First-principles data

| Formula | Symmetry | Case | Method | Remark | Result |
|---|---|---|---|---|---|
| monoclinic Sr₂CaAg₂Al₇ | #12 | - | v2-sregTM | - | near-Fermi-level density of states (DOS, window half-width ≈ 0.4 eV) 0.407 states/eV per atom |
| Cs₂AgFeCl₆ double perovskite | - | (110)-oriented surface, 7.1 Å film | HSE06 | not the ground state | total magnetic moment per atom 0.5 Bohr magnetons per atom |
| monoclinic CsAuTe₂Se | #15 | (100)-oriented surface, 9.7 Å film | r2SCAN | - | γ_surf 0.3 J/m^2 |
| rhombohedral Ga₂AlAs₃ | #146 | point defect v_As⁰ (site 2 of 4), 48-atom cell, from the pure elements | r²SCAN+rVV10 | doubtful: it includes the strain energy of another functional's geometry | ΔE_f 4.2 eV |
| alpha-CTa₂ | - | (112̄0)-oriented surface, 6.2 Å film | PBEsol | - | γ_surf 3.9 J/m^2 |
| monoclinic In₃GaAl₄As₈ | #6 | - | HSE06 | - | ΔE_f -0.5 eV atom⁻¹ |
| orthorhombic Ag₅Se₂S | #44 | (100)-oriented surface, 8.8 Å film | LDA | doubtful: it includes the strain energy of another functional's geometry | γ_surf 0.4 J/m^2 |
| monoclinic Cd₂Zn₄S₃Se₃ | #6 | - | PBEsol+D3(BJ) | - | theoretical widest gap in the density of states around E_F 0.979 eV; theoretical gap between the highest occupied and lowest unoccupied levels 0.979 eV |
| M-type GdTaO₄ | - | point defect Se_Ta, 1 in 4 | PBEsol | - | cell spin magnetic moment 29 μB; maximum local spin moment 6.881 μB |
| trigonal MoN | #156 | point defect Pb_Mo, 1 in 18 | optPBE-vdW | doubtful: it includes the strain energy of another functional's geometry | substitution energy E_sub 4.4 eV |
| trigonal B₄P₃As | #156 | (112̄0)-oriented surface, 8.1 Å film | r2SCAN | - | electron affinity χ 4.5 eV |
| InGa3Te3Se | P3m1 | Hg substituting for Ga (site 1 of 3), 1 in 12 | rev-vdW-DF2 | doubtful: the moment doesn't fit the electron count, so bands are partly filled on this k-mesh | cell spin magnetic moment 0.519 μB; maximum local spin moment 0.023 μB |
| cubic Cr₂FeAl | #216 | (110)-oriented surface, 8.0 Å film | WC | doubtful | total magnetic moment per atom 0.5 Bohr magnetons per atom |
| trigonal Mn₂NiO₈ | #147 | - | rVV10 | - | lowest zone-center optical phonon frequency (negative if imaginary) 90.66 cm-1 |
| θ-Al₂O₃ | #12 | point defect Re_Al (4-fold site), 12.5% Re | r²SCAN+rVV10 | - | cell spin magnetic moment 2 μB; maximum local spin moment 1.105 μB |
| monoclinic V₂CrS₆ | #12 | - | r²SCAN+D3(BJ) | - | theoretical band gap E_g 0.0 eV |